First-principles data

Task: estimate the PBEsol on r2SCAN geometries result for amorphous Cu<sub>50</sub>Zr<sub>50</sub> with one Zr atom replaced by Ti (average over sites) (remark: the same calculation in r2SCAN missed its lab check; a learned potential made the glass; the electronic state varies in some hops; only 1 site gave a value; sites were chosen for an easy hop of the host's atom).
Answer: relative activation energy for vacancy hopping vs Zr (barrier difference less binding) 0.46 eV

Task: estimate the PBEsol on r2SCAN geometries result for substitutional vanadium on an zirconium site in a-Cu<sub>50</sub>Zr<sub>50</sub> (average over sites) (remark: the same calculation in r2SCAN missed its lab check; a learned potential made the glass; only 1 site gave a value; sites were chosen for an easy hop of the host's atom).
Answer: relative activation energy for vacancy hopping vs Zr (barrier difference less binding) 0.81 eV